DFT results

r²SCAN run on additional H atom in a-Ti47N33O20, in one cell, at the highest saddle of the easiest endless path, with nearby atoms Ti 1.92, Ti 2.11, O 2.17, Ti 2.27, Ti 2.45 Å away, without zero-point energy (remark: not checked against measurements; for H in metallic glasses such barriers are mostly above the measured ones; a learned potential made the glass) finished: activation energy of permeation (per atom, from H2 gas) = 1.17 eV, activation energy of diffusion = 1.69 eV
PBEsol on rescaled r2SCAN geometries run on additional Ar atom in a-Ta2N, in one cell, at the highest saddle of the easiest endless path, with nearby atoms Ta 2.38, Ta 2.41, Ta 2.42, N 2.52, Ta 2.56, N 2.58, N 2.73 Å away, without zero-point energy (remark: not checked against measurements; the chain of hops may not join up in DFT; for H in metallic glasses such barriers are mostly above the measured ones; a learned potential made the glass) finished: activation energy of permeation (per atom, from Ar gas) = 8.88 eV
r²SCAN run on an extra O atom in amorphous Ti60Ni40, in one cell, at the highest saddle of the easiest endless path, with nearby atoms Ti 1.93, Ni 1.96, Ti 1.97, Ti 2.08 Å away, without zero-point energy (remark: not checked against measurements; for H in metallic glasses such barriers are mostly above the measured ones; a learned potential made the glass) finished: activation energy of permeation (per atom, from triplet O2 gas) = -3.85 eV, activation energy of diffusion = 1.99 eV
r²SCAN run on additional S atom in a-MoN, single cell, highest barrier point of the minimum-energy percolating path, neighbor list N 1.64, Mo 2.30, 2.42, 2.44, 2.71, 2.72 Å, no zero-point correction (remark: not checked against measurements; an unconverged hop may be higher; for H in metallic glasses such barriers are mostly above the measured ones; a learned potential made the glass) finished: activation energy of permeation (per atom, from triplet S2 gas) = 3.01 eV